DFT results

Mn3FeNi4 (space group #139); r2SCAN; magnetic moment 2.26 μB per atom